First-principles data

Calculations on the etch step (*Si)SiCl3 + Cl2(g) → *SiCl + SiCl4(g) (Cl2 breaking the last Si-Si back bond) on Si(111) with a full layer of H, one on each top Si atom (1.15 nm² cell) with HSE06-D3(BJ)//r²SCAN+rVV10 with a ωB97M-V cluster correction (remark: r2SCAN+rVV10 missed its lab check on barriers; a lower path may exist) yield an activation barrier (from the adsorbed state) of 1.69 eV, a transition-state energy (relative to the separated reactants) of 1.42 eV, a reverse barrier (from the adsorbed products) of 4.86 eV and an overall barrier (largest rise from any state to a later one, desorption included) of 1.69 eV.

With HSE06-D3(BJ)//r²SCAN+rVV10, we obtain for the reaction OH* + tBuCOOH → O2CtBu* + H2O (tBuCOOH = pivalic acid) on OH-terminated amorphous SiO₂ (4.1 OH nm⁻²) (1.45 nm² cell) (remark: r2SCAN+rVV10 missed its lab check on barriers; one patch of a glass that a learned potential made; the saddle covers only part of the step; the slab has a lower form) an activation barrier (from the adsorbed state) of 1.27 eV and a transition-state energy (relative to the separated reactants) of -0.10 eV.